First-principles data

tetragonal ThRh2Si2 (No. 139) by r2SCAN meta-GGA -> net magnetic moment 0.00 μB/atom
rhombohedral Mg2TiSiO6 (No. 148) by HSE06 hybrid DFT -> net magnetic moment 0.00 μB/atom